First-principles data

a-GaZnO (Ga:Zn = 1:5), O atom (bonded to 2 Ga and 1 Zn; 3.48 Å from the defect) at interstitial H (charge +1; as a hydroxyl; nearest metals Zn at 2.3 Å, Zn at 2.4 Å, Zn at 2.4 Å, Ga at 2.6 Å and Zn at 3.1 Å) by HSE06 on r²SCAN geometries (remark: such values missed their lab check; a learned potential made the glass; includes a lasting rearrangement of the glass) → quadrupole coupling C_Q of ¹⁷O 4.98 MHz
alpha-quartz SiO2 (space group P3221), C on Si's site next to Ge on Si's site, net spin 1 μB at charge -1 and 0 μB at charge -2 by HSE06 + one-dimensional multiphonon theory (remark: one charge is never the lowest (negative U); the same atoms are lower as another defect; the repulsion is overstated; such values missed their lab check badly, and real capture can be far faster) → direct multiphonon capture cross-section at 300 K (electron capture at charge -1) 6.2e-19 cm², direct multiphonon capture cross-section at 150 K (electron capture at charge -1) 2.6e-20 cm², direct multiphonon capture cross-section at 450 K (electron capture at charge -1) 2.6e-18 cm², direct multiphonon capture coefficient at 300 K (electron capture at charge -1) 1e-11 cm³/s, activation energy of the capture cross-section near 300 K (electron capture at charge -1) 0.10 eV
hexagonal boron nitride, C replacing B adjacent to Al replacing B (C_B–Al_B), at the measured lattice, charge +1, atom: C with 3 N at 1.33 to 1.39 Å, part of the defect by r²SCAN ΔSCF (remark: such values missed their lab check) → core-level C 1s binding-energy shift (relative to C on N's site at charge -1) 9.94 eV, initial-state part of the C 1s shift (relative to C on N's site at charge -1) 9.85 eV, final-state (screening) part of the C 1s shift (relative to C on N's site at charge -1) 0.09 eV
gaseous TiH2Cl2, name: dichlorodihydridotitanium by binary-encounter-Bethe (BEB) theory on Hartree-Fock orbitals with an ωB97M-V threshold (remark: not checked against measurements) → total electron-impact ionization cross section at 12 eV 0.0217 Å²
NiAl (nickel monoaluminide) (space group Pm3̄m), Fe substituting for Ni at the (112) antiphase boundary, rigid-body shift (1/2)[111̄] by r2SCAN meta-GGA (remark: not checked against measurements) → segregation energy (on the site nearest the fault plane, negative if bound) -0.070 eV
wurtzite gallium nitride (space group P6₃mc), interstitial Ag (Agᵢ), charge +2, spin 1/2, about Cs symmetry, nucleus: Ga with 4 N at 1.90 to 1.95 Å, 1.9 Å from the atom with the most spin by HSE06 hybrid DFT (remark: the isotropic part lacks core polarization) → isotropic ⁶⁹Ga hyperfine coupling a -81.9 MHz, axial ⁶⁹Ga hyperfine coupling b (A∥ = a + 2b) -0.84 MHz
a-InGaO (In:Ga = 3:1), O atom (bonded to 4 In at 2.14 to 2.24 Å), defect-free, melt-quenched sample 7 by LAK on r²SCAN geometries (remark: such values missed their lab check; a learned potential made the glass; the sign means little, as η is near 1) → quadrupole coupling C_Q of ¹⁷O -1.75 MHz
amorphous In-Ga oxide (In:Ga = 1:1), Ga atom (bonded to 4 O; to 5 O without the defect; 2.31 Å from the defect) at an O vacancy holding one H (charge +1; as H on metal; the missing O was bonded to 3 Ga; nearest metals Ga at 1.7 Å, Ga at 2.0 Å, Ga at 2.3 Å, Ga at 3.3 Å and In at 3.5 Å) by LAK on r²SCAN geometries (remark: such values missed their lab check; a learned potential made the glass) → quadrupole coupling C_Q of ⁷¹Ga -14.3 MHz